{"compound": "cubic antiperovskite Mn3AgN", "method": "PBE", "formation energy [eV per atom]": -0.1}